When red mercuric iodide is calculated with r²SCAN+rVV10 (remark: without LO-TO splitting), the ω$_{max}$(Γ) is 136 cm-1. Experiment gives it a highest zone-centre phonon of 144 cm⁻¹ (red, single crystal, B1g mode; some weaker modes not observed, Raman).
We ran r²SCAN+rVV10 on BiS$_{3}$Sb (Pnma, No. 62) (remark: without LO-TO splitting) and found that its ω$_{max}$(Γ) is 311 cm-1.
When F$_{6}$NaNiTl (P$\bar{3}$1c, No. 163) is calculated with r²SCAN+U (remark: without LO-TO splitting), the ω$_{max}$(Γ) is 441 cm-1.
We ran r²SCAN+rVV10 on C12H8Br2MnN4 (Pnnm) (remark: has imaginary modes; without LO-TO splitting) and found that its ω$_{max}$(Γ) is 3224 cm-1.
When CoMnSe2 (P-4m2) is calculated with r²SCAN+U+rVV10 (remark: without LO-TO splitting), the ω$_{max}$(Γ) is 240 cm-1.
When NiSiTe (Pca2$_{1}$, No. 29) is calculated with r2SCAN meta-GGA (remark: without LO-TO splitting), the ω$_{max}$(Γ) is 332 cm-1.
When mercury tetrathiocyanatocobaltate (HgCo(SCN)$_{4}$) (I$\bar{4}$, No. 82) is calculated with r2SCAN meta-GGA (remark: without LO-TO splitting), the ω$_{max}$(Γ) is 2189 cm-1.
When AgNbS3 (Cmcm) is calculated with r2SCAN meta-GGA (remark: without LO-TO splitting), the ω$_{max}$(Γ) is 373 cm-1.
We ran r2SCAN meta-GGA on Sc3CuO (Cmcm) (remark: without LO-TO splitting) and found that its ω$_{max}$(Γ) is 378 cm-1.
When CuAl2O4 (I41/amd) is calculated with r2SCAN meta-GGA (remark: without LO-TO splitting), the ω$_{max}$(Γ) is 763 cm-1.
When Ga8As7N (F-43m) is calculated with r2SCAN meta-GGA (remark: without LO-TO splitting), the ω$_{max}$(Γ) is 397 cm-1.
We ran r²SCAN+U on InCrF4 (C2/c) (remark: without LO-TO splitting) and found that its ω$_{max}$(Γ) is 602 cm-1.
When dinickel silicide (Ni$_{2}$Si) (Pnma, No. 62) is calculated with r2SCAN meta-GGA (remark: without LO-TO splitting), the ω$_{max}$(Γ) is 398 cm-1.
When B$_{4}$Ta$_{3}$ (Immm, No. 71) is calculated with r2SCAN meta-GGA (remark: without LO-TO splitting), the ω$_{max}$(Γ) is 773 cm-1.
When Cs$_{2}$S$_{2}$SiTe (C2/m, No. 12) is calculated with r²SCAN+rVV10 (remark: has imaginary modes; without LO-TO splitting), the ω$_{max}$(Γ) is 576 cm-1.
When PbVOF5 (Pbcm) is calculated with r2SCAN meta-GGA (remark: has imaginary modes; without LO-TO splitting), the ω$_{max}$(Γ) is 1083 cm-1.